Simulation summary

## PtCaO3 in Cmcm
PET-OMAD-S (machine-learned potential) results
VRH shear modulus G: 72.82 GPa
VRH Young's modulus: 189.4 GPa
Hill-averaged Poisson ratio: 0.300
speed of sound (longitudinal, polycrystalline): 5.536 km s⁻¹
transverse wave speed c_T in a polycrystalline solid: 2.957 km s⁻¹
Debye temperature from elastic constants: 438.3 K

## Ti3Nb2Zn in Cmmm
MACE-MPA-0 (machine-learned potential) results
remark: doubtful: it relaxed to a cell whose proportions differ from the given one's by over 8%
VRH shear modulus G: 35.00 GPa
VRH Young's modulus: 94.56 GPa
Hill-averaged Poisson ratio: 0.351
speed of sound (longitudinal, polycrystalline): 4.842 km s⁻¹
transverse wave speed c_T in a polycrystalline solid: 2.321 km s⁻¹
Debye temperature from elastic constants: 303.3 K

## Al2Sr2Si2P5N in P1
PET-OMAD-S (machine-learned potential) results
VRH shear modulus G: 32.79 GPa
VRH Young's modulus: 86.09 GPa
highest phonon frequency at q = 0 for the cell used in the calculation: 760.9 cm⁻¹
Hill-averaged Poisson ratio: 0.313
speed of sound (longitudinal, polycrystalline): 6.270 km s⁻¹
transverse wave speed c_T in a polycrystalline solid: 3.273 km s⁻¹

## scheelite-type MoBaO4
PET-OMAD-S (machine-learned potential) results
VRH shear modulus G: 24.10 GPa
VRH Young's modulus: 63.74 GPa
C11: 92.12 GPa
C12: 53.72 GPa
C13: 42.67 GPa
C33: 80.32 GPa

## ZrBaSi2O7 in C2
MACE-MPA-0 (machine-learned potential) results
VRH shear modulus G: 58.33 GPa
VRH Young's modulus: 152.4 GPa
Hill-averaged Poisson ratio: 0.307
speed of sound (longitudinal, polycrystalline): 6.997 km s⁻¹
transverse wave speed c_T in a polycrystalline solid: 3.695 km s⁻¹
Debye temperature from elastic constants: 510.0 K

## CaLaPt2As2 in P-3m1
SevenNet-0 (machine-learned potential) results
VRH shear modulus G: 20.38 GPa
VRH Young's modulus: 56.01 GPa
C11: 143.2 GPa
C12: 105.7 GPa
C13: 49.51 GPa
C33: 66.58 GPa

## ScPtPdZn in I-4m2
PET-OMat-S (machine-learned potential) results
VRH shear modulus G: 46.67 GPa
VRH Young's modulus: 125.5 GPa
C11: 167.9 GPa
C12: 107.0 GPa
C13: 122.4 GPa
C33: 175.3 GPa

## ordered PbSe0.25S0.75 in Pm-3m
PET-OMAD-S (machine-learned potential) results
VRH shear modulus G: 24.62 GPa
VRH Young's modulus: 63.99 GPa
highest phonon frequency at q = 0 for the cell used in the calculation: 100.5 cm⁻¹
E_mix (ref. PbSe and PbS, both Fm-3m): 8.498 meV atom⁻¹
Hill-averaged Poisson ratio: 0.300
speed of sound (longitudinal, polycrystalline): 3.304 km s⁻¹

## InGaBi2 in P3m1
PBEsol results
VRH shear modulus G: 14.91 GPa
VRH Young's modulus: 39.57 GPa
C11: 59.93 GPa
C12: 29.98 GPa
C13: 23.83 GPa
C33: 67.38 GPa

## IrBa2H5 in I4mm
PBEsol results
VRH shear modulus G: 18.42 GPa
VRH Young's modulus: 47.75 GPa
C11: 58.39 GPa
C12: 31.17 GPa
C13: 24.99 GPa

## Ni2PtTi in P4/mmm
PET-OMat-S (machine-learned potential) results
VRH shear modulus G: 104.7 GPa
VRH Young's modulus: 270.1 GPa
C11: 316.9 GPa
C12: 175.3 GPa
C13: 161.8 GPa
C33: 303.1 GPa

## Ti6N2O in P-31m
SevenNet-0 (machine-learned potential) results
VRH shear modulus G: 49.95 GPa
VRH Young's modulus: 134.3 GPa
C11: 264.4 GPa
C12: 113.5 GPa
C13: 74.41 GPa
C33: 246.5 GPa

## YInCu2O4 in P-3m1, 1 + 1 superlattice
PET-OMAD-S+D3(BJ) (machine-learned potential) results
VRH shear modulus G: 31.41 GPa
VRH Young's modulus: 87.19 GPa
highest phonon frequency at q = 0 for the cell used in the calculation: 736.3 cm⁻¹
Hill-averaged Poisson ratio: 0.388
speed of sound (longitudinal, polycrystalline): 5.435 km s⁻¹
transverse wave speed c_T in a polycrystalline solid: 2.325 km s⁻¹

## GaZnPdCa in R3m
PET-OMAD-S (machine-learned potential) results
VRH shear modulus G: 24.72 GPa
VRH Young's modulus: 64.80 GPa
C11: 136.4 GPa
C12: 80.38 GPa
C13: 27.32 GPa
C33: 54.41 GPa

## IrAgNiCo in Pmm2
PET-OMat-S (machine-learned potential) results
VRH shear modulus G: 61.35 GPa
VRH Young's modulus: 162.7 GPa
Hill-averaged Poisson ratio: 0.326
speed of sound (longitudinal, polycrystalline): 4.347 km s⁻¹
transverse wave speed c_T in a polycrystalline solid: 2.208 km s⁻¹
Debye temperature from elastic constants: 307.3 K

## Sc2HfAg in P4/mmm
PET-OMat-S (machine-learned potential) results
VRH shear modulus G: 33.81 GPa
VRH Young's modulus: 87.73 GPa
C11: 117.4 GPa
C12: 40.92 GPa
C13: 59.84 GPa
C33: 93.58 GPa